| formula | space group | system | theory | result |
|---|---|---|---|---|
| SrCa2Ag2Zn | C2/m | - | BEEF-vdW | electronic density of states near the Fermi level (within about 0.4 eV) 0.740 states/eV per atom |
| hexagonal Sc₇Ti | #187 | - | DFT (LDA) | electronic density of states near the Fermi level (within about 0.4 eV) 1.597 states/eV per atom; mixing energy relative to Ti and Sc in the P63/mmc structure 39.14 meV per atom |
| HfIn5Pt4 | C2/m | - | vdW-DF2 | electronic density of states near the Fermi level (within about 0.4 eV) 0.291 states/eV per atom |
| tetragonal Ni₂CuIn | #123 | - | DFT-PBEsol | electronic density of states near the Fermi level (within about 0.4 eV) 0.495 states/eV per atom |
| monoclinic MoRuNi₂ | #12 | - | GAM | electronic density of states near the Fermi level (within about 0.4 eV) 1.013 states/eV per atom |
| monoclinic WMo | #11 | - | DFT-HSE06 | electronic density of states near the Fermi level (within about 0.4 eV) 0.424 states/eV per atom |
| monoclinic Ag₂Cu₃Al₂ | #12 | - | AM05 | electronic density of states near the Fermi level (within about 0.4 eV) 0.255 states/eV per atom |
| trigonal TiMo₃Se₂Te₆ | #156 | ε_[11̄00] = -1%, uniaxial | DFT-HSE06 | electronic density of states near the Fermi level (within about 0.4 eV) 0.128 states/eV per atom |
| MnNiAl2 | Cmmm | - | DFT (LDA) | electronic density of states near the Fermi level (within about 0.4 eV) 0.525 states/eV per atom; spin polarization around the Fermi energy -27.25 %; highest spin magnetic moment among all atomic sites 1.988 μB |
| tetragonal Pd₂PtSn | #123 | - | vdW-DF3-opt2 | electronic density of states near the Fermi level (within about 0.4 eV) 0.348 states/eV per atom; mixing enthalpy with respect to Pm3̄m Pt₃Sn and Pm3̄m Pd₃Sn -12.25 meV per atom |
| orthorhombic PrScPt₂Zn | #22 | - | DFT-r2SCAN | electronic density of states near the Fermi level (within about 0.4 eV) 1.009 states/eV per atom; spin polarization around the Fermi energy 42.44 %; highest spin magnetic moment among all atomic sites 2.114 μB |
| tetragonal ZrTiGe | #129 | - | vdW-DF-cx | electronic density of states near the Fermi level (within about 0.4 eV) 0.843 states/eV per atom |
| cubic Mg₆TlGaN | #216 | - | r²SCAN+D3(BJ) | electronic density of states near the Fermi level (within about 0.4 eV) 0.369 states/eV per atom; mixing enthalpy with respect to Fm3̄m Mg₆Tl₂N and Fm3̄m Mg₆Ga₂N 5.714 meV per atom |
| trigonal Pt₃ZrS₅Te₃ | #156 | - | DFT (LDA) | electronic density of states near the Fermi level (within about 0.4 eV) 0.313 states/eV per atom |
| rhombohedral Cu₃S₂ | #155 | - | DFT-HSE06 | electronic density of states near the Fermi level (within about 0.4 eV) 0.584 states/eV per atom |
| NiRh3Al6 | Amm2 | - | DFT-r2SCAN | electronic density of states near the Fermi level (within about 0.4 eV) 0.407 states/eV per atom; maximum phonon frequency at Γ (simulation cell) 394.5 cm-1 |